Calculated properties

We ran r2SCAN meta-GGA on triclinic CaAsP2 (P-1) and found that its heat of formation is -0.7 eV per atom.
When orthorhombic Sc5HfCo6 (Cmmm) is calculated with r2SCAN meta-GGA, the heat of formation is -0.3 eV per atom.
We ran r2SCAN meta-GGA on trigonal ZrAu3Zn2 (P-3m1) and found that its heat of formation is -0.4 eV per atom.
We ran r2SCAN meta-GGA on tetragonal TiRhCuZn (I-4m2) and found that its heat of formation is -0.5 eV per atom.